DFT results

We ran rev-vdW-DF2 on CH3NC(CH2)N adsorbed on the Al-terminated RuAl(100) surface and found that its shortest bond from adsorbate C to surface Al is 2.16 Å, its shortest bond from adsorbate N to surface Al is 1.93 Å, its C-C bond length within the adsorbate is 1.44 Å and its longest C-N bond length within the adsorbate is 1.46 Å.